Crystal  Case  Method  Remark  Result
Ta at the Σ3 (111)[1-10] symmetric tilt grain boundary of bcc Mo  one segregated atom for every 0.69 nm² of boundary  RPBE  only its sign in r2SCAN was checked against measurements  Rice-Wang change in the work of separation per solute atom (negative if embrittling) (solute at its most stable site on either fracture surface) -0.08 eV
Ga in place of Al at the 180° domain wall on (11-20) in wurtzite AlN  the armchair inversion boundary, charge 0, one defect per 107 Å² of wall  LDA on r2SCAN+rVV10 geometries  not checked against measurements  binding energy to the wall (positive if they attract) 0.001 eV; size of its energy difference between the two domains 0.000 eV